First-principles data

We ran HSE06 on CaIn₂STe₃ (C2, no. 5) (remark: doubtful: the cell and its end members may not have kept one structure) and found that its energy relative to the composition-weighted average of CaIn₂Te₄ and CaIn₂S₄ in their I422 forms is 31.21 meV atom⁻¹. When CaIn₂S₃Te (C2, no. 5) is calculated with GAM (remark: doubtful: it includes the strain energy of another functional's geometry), the energy relative to the composition-weighted average of CaIn₂Te₄ and CaIn₂S₄ in their I422 forms is 9.403 meV atom⁻¹.